Computed values

formula	space group	system	functional	result
Mn-Zn compound MnZn<sub>3</sub>	P6<sub>3</sub>/mmc, hexagonal	under uniaxial strain of +1% in the [1-100] direction	CHGNet 0.3.0 (machine-learned potential)	energy relative to the unstrained cell 0.121 meV/atom; uniaxial stress, positive in tension 0.298 GPa
K2NiF4-type Ca<sub>2</sub>SiO<sub>4</sub>	-	(110) plane strained biaxially by -1%	r2SCAN	energy relative to the unstrained cell 3.129 meV/atom; mean in-plane stress, positive in tension -4.370 GPa